Benchmark for SrPd2Bi2 (P4/nmm)

Band gap. Experiment gives 0 eV (CaBe2Ge2 type, a metal, no gap). Calculations give 0.00 eV with r2SCAN+rVV10, 0.00 eV with GGA-PBE, 0.00 eV with r²SCAN and 0.00 eV with HSE06.